DFT results

r2SCAN predicts that Cu on Zn's site next to Na on Zn's site in wurtzite ZnO (P63mc) (charge -1, Cs symmetry) has a mean Na–O distance (defect Na to 4 O neighbours) of 2.192 Å and a total spin magnetic moment of 1 Bohr magnetons.